We ran DFT (r2SCAN) on a free-standing 0.47 nm thick (110) film of TaN in Fm-3m (3 atomic layers, 300 K, current along [1-10]) (remark: not checked against measurements; magnetic here, unlike the bulk, perhaps spuriously; functionals differ widely on its moments; another spin state competes) and found that its ballistic conductance per width is 7.08 G₀/nm, its ballistic conductance per cross-sectional area is 1.17 ×10¹⁵ S/m², its ratio to the bulk's ballistic conductance per area is 0.713, its ratio to the bulk's conductivity (at the same constant relaxation time) is 0.504 and its share of the ballistic conductance in the majority spin channel is 43 %.

When the reaction Al(N(CH3)2)3* → Al(N(CH3)2)2* + N(CH3)2* on Al/Sc-terminated Al3Sc(111) precovered with 3.4 N(CH3)2 per nm² (2.03 nm² cell) is calculated with RPBE//rev-vdW-DF2 (remark: the layer rearranges into a higher form than its reference, and a lower one may exist; the reactant is unbound in this method, so this means little), the activation barrier from the adsorbed reactant is 2.40 eV.

We ran RPBE on r2SCAN geometries on the point defect Ga_C in ditungsten carbide in P-31m (lowest of the nonequivalent sites, elemental-reference or zero-vacancy-energy bounds for the rich limits, equilibrium with other compounds disregarded) (remark: not checked against measurements) and found that its solution energy (W-rich, Ga from bulk Ga) is 4.70 eV and its solution energy (C-rich, Ga from bulk Ga) is 4.80 eV.

We ran rev-vdW-DF2 on an ordered monolayer of the phosphonic acid C10H6F17O3P (R-PO(OH)2 → RPO3H* + H*, R = 1H,1H,2H,2H-perfluorodecyl, H* on a surface anion) on uncovered β-Ga2O3 (010) surface (1.46 × 10¹⁴ molecules/cm², 1 per cell) (remark: this kind of calculation missed its lab check; such changes were mostly too negative; protons moved, so the layer isn't quite the equation's product) and found that its change in work function on coating (the step in the vacuum level, with no band bending) is -0.33 eV.

We ran transition-state theory with Eckart tunneling on r2SCAN-D4//ωB97X-D3(BJ) on the gas-phase formation of W(OH)3F3 and HF from W(OH)2F4 and H2O by protonolysis (remark: the same calculation in ωB97M-V missed its lab check on rates) and found that its log10 of the rate constant in cm³ molecule⁻¹ s⁻¹ (100 °C, high-pressure limit) is -21.5, its log10 of the rate constant in cm³ molecule⁻¹ s⁻¹ (200 °C, high-pressure limit) is -20.2, its log10 of the rate constant in cm³ molecule⁻¹ s⁻¹ (300 °C, high-pressure limit) is -19.3 and its log10 of the rate constant in cm³ molecule⁻¹ s⁻¹ (400 °C, high-pressure limit) is -18.7.

When the gas-phase abstraction Co(Me-amd)2 + OH → Co(CH3NC(CH2)NCH3)(Me-amd) + H2O (Me-amd: N,N'-dimethylacetamidinate) is calculated with ωB97X-D3(BJ) (remark: a ground state's spin is unsure), the Hirshfeld charge on the Co in the first product is 0.37 e.

We ran r2SCAN+rVV10 on the reaction Si-O + CH3OH → Si-OCH3 + H-O of one molecule with one Si-O bond in non-crystalline HfSiO4 (in the product state for a representative 1.63 Å Si–O bond, attacked Si coordinated by 4 O, leaving O by 1 Si and 1 Hf at 137° to the bond) (remark: a learned potential made the glass; other bonds change too; the attacked bond doesn't fully break) and found that its Bader charge of the attacked Si is 3.24 e, its Bader charge of the leaving O is -1.47 e, its Bader charge of the molecule's O is -1.43 e and its Bader charge of the transferred H is 0.65 e.

When the reaction SiH2Br2(g) → SiH2Br* + Br* (dissociative adsorption) at neighbouring atoms of two dimers in one row (bare Si and bare Si) on hydrogen-passivated (2×1) reconstruction of the silicon (001) surface, outside the reaction site (surface supercell of 2.36 nm²) is calculated with r2SCAN+rVV10 (remark: this method missed its lab check on barriers; a barrierless path may exist), the activation barrier (from the adsorbed state) is 0.00 eV, the transition-state energy (relative to the separated reactants) is -0.42 eV, the reverse barrier is 2.20 eV and the overall barrier (largest rise from any state to a later one) is 0.00 eV.

When the ligand transfer O* + SiF4 → O-SiF3* + F*, which hands F to a top Zr atom (originally bonded to 6 O) on bare monoclinic ZrO2(-111) (1.33 nm² cell) is calculated with transition-state theory on r2SCAN+rVV10 (remark: not checked against measurements; a higher saddle may lie on the way; the saddle covers only a later part of the step), the log10 of the rate constant of crossing the barrier in s⁻¹ (from the adsorbed state, 150 °C) is 11.6, the log10 of the rate constant of crossing the barrier in s⁻¹ (from the adsorbed state, 250 °C) is 11.9 and the log10 of the rate constant of crossing the barrier in s⁻¹ (from the adsorbed state, 350 °C) is 12.1.

When the band of the torsion of OH bonded to Hf (mixed with the Hf-O stretch of OH bonded to Hf; one mode per cell) at the reacting site before the step OH* + MeSO3H → O3SMe* + H2O on hydroxylated monoclinic HfO2(-111), with 2.3 terminal OH and 2.3 bridging OH per nm² (1.3 nm² cell) is calculated with r2SCAN+rVV10, the share of the named motion in the band is 62 %.

We ran HSE06 on r2SCAN geometries on an O atom (bonded to 1 In, 2 Ga and 1 Zn at 1.98 to 2.15 Å) in amorphous mixed oxide of indium, gallium and zinc in the atomic proportions 3:2:1 (melt-quench model no. 6, without defects) (remark: such values missed their lab check; a learned potential made the glass) and found that its quadrupole coupling C_Q of ¹⁷O is 2.25 MHz.

When the point defect Tc_Si in β-silicon nitride (M_tot = 0 μ_B at q = -1, M_tot = 1 μ_B at q = -2) is calculated with DD-r2SCAN (remark: a lower electronic state was found; the carrier changes its orbital on the way; from an extrapolated curve; such barriers missed their lab check, and real ones can be far lower), the classical capture barrier from the configuration-coordinate curves (electron capture at charge -1) is 0.23 eV.

We ran r2SCAN on HSE06 geometries on the point defect As_In in cubic indium phosphide in F-43m (charge +1, spin 1/2, about Td symmetry, nucleus: In with 4 P at 2.56 to 2.57 Å, 6.5 Å from the atom with the most spin, mean of 12 alike) and found that its net spin on the atom (in its Voronoi cell) is 0.002 electrons.

When the point defect Fe_Al in rhombohedral LAO is calculated with hybrid DFT (HSE06) (remark: may be too deep; less sure for a partly filled d or f shell; r2SCAN misplaces the host's 4f levels; a charge may not be stable; the host's gap may be too narrow; this method missed its lab check), the transition level above valence band (+2/+1) is 0.89 eV, the transition level below conduction band (+2/+1) is 4.59 eV, the transition level above valence band (+1/0) is 0.98 eV and the transition level below conduction band (+1/0) is 4.50 eV.

We ran PBEsol (partly with r2SCAN force constants) + T-matrix and Boltzmann transport on the point defect Pd_C in 4H-silicon carbide (4H, hex. C lattice site, uncharged, 1E+20 defects/cc) (remark: the same calculation in r2SCAN missed its lab check; from a small supercell, whose images affect the defect strongly) and found that its lattice thermal conductivity at 300 K (perpendicular to c) is 128 W/(m K) and its lattice thermal conductivity at 300 K (along c) is 116 W/(m K).

When the reaction Ti(cyclo[CCHCHCHCH])(CH3)2(Cp)* → Ti(CH3)2(Cp)* + cyclo[CCHCHCHCH]* on Si-terminated C49-TiSi2(021) (axes a < c < b) is calculated with RPBE//rev-vdW-DF2 (remark: this method puts whole depositions too far uphill), the reaction energy (each species adsorbed separately) is 0.44 eV.

We ran rev-vdW-DF2 on dissociation of adsorbed Al(CH3)Cl2 into Al(CH3)Cl* and Cl* on Al-terminated Ni2Al3(10-11) and found that its Al-Cl distance in the transition state (breaking bond) is 3.44 Å, its magnitude of the transition state's imaginary frequency (rigid slab) is 68 cm-1, its net Bader charge on the adsorbate in the transition state is -1.46 e and its zero-point correction to the forward barrier is -0.02 eV.

When Cr on Ga's site in zinc-blende GaP in F-43m (charge -2, spin 5/2, about Td symmetry, nucleus: P with 4 Ga at 2.35 to 2.37 Å, 5.97 Å from the atom with the most spin, mean of 12 alike) is calculated with DD-PBE0 on HSE06 geometries, the net spin on the atom (in its Voronoi cell) is 0.013 electrons.

We ran LDA on r2SCAN+rVV10 geometries on a freestanding Hf0.5Zr0.5O2 membrane with (001) faces and 6 cation layers, derived from the antipolar orthorhombic Pbca polymorph (Miller indices w.r.t. a = 10.0, b = 5.2, c = 5.1 Å, alternating Hf/Zr planes, clean, 1 V_O and 1 Sr_Hf per 53 Å², dopants in the outermost cation plane) (remark: the same calculation in r2SCAN+rVV10 missed its lab check; the doped film is only metastable with the dopants in the middle; includes a rearrangement of a face with the dopants in the middle) and found that its segregation energy from the film's middle (negative if favorable) is -2.026 eV per Sr.

When tetragonal (P42/nmc) ZrO2 with Zn on 6.25% of the cation sites and W on 6.25% of the cation sites (stress-free, one quasi-random Zr28Zn2W2O64 cell) is calculated with DFT (r2SCAN) (remark: not checked against measurements), the shortest edge of the pseudocubic cell is 5.085 Å, the middle edge of the pseudocubic cell is 5.087 Å and the longest edge of the pseudocubic cell is 5.272 Å.

When Ta diffusion by exchange with a vacancy in hafnium diboride in P6/mmm (substituting for Hf, as a complex with a vacant Hf site) is calculated with DFT (r2SCAN) (remark: this method missed its lab check; may not be converged with the cell's size), the activation energy of diffusion at a fixed vacancy concentration is 6.99 eV.

We ran ωB97X-D3(BJ) on the reactant complex of the gas-phase oxidative addition RhCl3 + CH3CH2I → Rh(C2H5)Cl3I (singlet) (remark: a ground state's spin is unsure) and found that its entropy at 298 K and 1 bar relative to the separated reactants is -163.1 J/(mol K).

We ran DFT-PBEsol on tin dioxide in P42/mnm (rutile-type structure, shear on (001) along [010], other stresses relaxed) (remark: not checked against measurements) and found that its engineering shear strain at the peak stress is 33.2 %.

When the gas-phase protolysis HfHI3 + H2 → HfH2I2 + HI is calculated with PBE0-D3(BJ)//ωB97X-D3(BJ) (remark: the same calculation in ωB97M-V missed its lab check on transition metals' reaction enthalpies), the reaction enthalpy at 298 K is 187.9 kJ/mol.

We ran LAK on r2SCAN geometries on an O atom (bonded to 1 Ga and 3 Zn; 3.02 Å from the defect) at an O vacancy holding one H (charge -1; as H on metal; the missing O was bonded to 2 In, 1 Ga and 1 Zn; nearest metals In at 2.0 Å, In at 2.2 Å, Zn at 2.5 Å, Ga at 3.0 Å and Zn at 3.1 Å) in amorphous In-Ga-Zn oxide (In:Ga:Zn = 2:1:3) (remark: such values missed their lab check; a learned potential made the glass; metals trap two of the electrons, and in HSE06 such forms are almost never as stable as charge +1) and found that its quadrupole coupling C_Q of ¹⁷O is 3.96 MHz.

When a C atom (bonded to O and Mo, and to N of the surface; C-O 1.33 Å, C-Mo 2.22 Å, C-surface N 1.35 Å) of intact adsorbed Mo(CO)6 on bare AlN(10-10) (coverage 1.08 per nm²) is calculated with r2SCAN ΔSCF on r2SCAN+rVV10 geometries (remark: not checked against measurements; a bond of the surface opens; less sure, as electrons probably drifted into a level that the hole pulls down), the core-level C 1s binding-energy shift (relative to C bonded to O and Mo in gaseous hexacarbonylmolybdenum) is -2.54 eV and the final-state (screening) part of the C 1s shift (relative to C bonded to O and Mo in gaseous hexacarbonylmolybdenum) is -1.79 eV.

We ran transition-state theory on HSE06-D3(BJ)//r2SCAN+rVV10 on the reaction Ga(CH3)2* + H* → GaCH3* + CH4(g) (elimination from an adsorbed fragment; the group's CH3 leaves with the other site's H) at neighbouring atoms of two dimers in one row (Ge-Ga(CH3)2 and Ge-H) on Si(001) 2x1 (rest of the surface covered with H) (simulation cell of area 2.36 nm²) (remark: not checked against measurements) and found that its log10 of the rate constant of crossing the barrier in s⁻¹ (400 °C) is 0.1, its log10 of the rate constant of crossing the barrier in s⁻¹ (600 °C) is 2.9, its log10 of the rate constant of crossing the barrier in s⁻¹ (800 °C) is 4.7 and its log10 of the rate constant of crossing the barrier in s⁻¹ (1000 °C) is 5.9.

When CuZn in Pm-3m (under uniaxial tension along [100], all other stress components relaxed) is calculated with DFT-PBEsol (remark: the same calculation in r2SCAN missed its lab check; so low a stress is rough, and there may be a later peak), the ideal tensile strength (first peak of the true stress) is 0.56 GPa.

We ran DFT (r2SCAN) on an O atom (bonded to 2 Ga and 1 Zn; to 1 Ga and 2 Zn without the defect; 2.63 Å from the defect) at an O vacancy holding one H (charge -1; as H on metal; the missing O was bonded to 1 Ga and 2 Zn; nearest metals Zn at 1.4 Å, Ga at 1.6 Å, Zn at 2.3 Å, Zn at 3.2 Å and Zn at 3.3 Å) in a-Ga-Zn-O (cation ratio Ga:Zn = 1:2) (remark: not checked against measurements; a learned potential made the glass; metals trap two of the electrons, and in HSE06 such forms are almost never as stable as charge +1; without the cell's charged background, about 0.2 eV higher per unit of positive charge; with the core hole its sign may differ) and found that its initial-state O 1s binding-energy shift (relative to its element's mean in the defect-free film) is -0.42 eV and its initial-state O 1s binding-energy shift (relative to the same atom without the defect) is 0.07 eV.

We ran HSE06 (relaxed in HSE06) + transition-state theory with r2SCAN prefactors on H at an interstitial site in amorphous Sn-Zn oxide (Sn:Zn = 1:2 at. ratio) (remark: a learned potential made the glass; the activation energy is too high, to judge by measurements on In-Ga-Zn oxides) and found that its standard deviation over samples of the activation energy of the defect's diffusivity (charge +1, 100 to 400 °C) is 0.07 eV.

When the bimolecular gas-phase exchange WOF4 + SiH2Cl2 → WH(O)F3 + SiHCl2F is calculated with transition-state theory with Eckart tunneling on ωB97M-V//ωB97X-D3(BJ) (ωB97X-V for some structures) (remark: not checked against measurements), the log10 of the reaction probability per collision (100 °C, high-pressure limit) is -15.8, the log10 of the reaction probability per collision (200 °C, high-pressure limit) is -13.6, the log10 of the reaction probability per collision (300 °C, high-pressure limit) is -12.2 and the log10 of the reaction probability per collision (400 °C, high-pressure limit) is -11.2.

When Bi on Ta's site in amorphous Ta75Si25 (mean over sites) is calculated with DFT (r2SCAN) (remark: not checked against measurements; a learned potential made the glass), the substitution energy (against bulk Bi and bulk Ta) is 2.79 eV.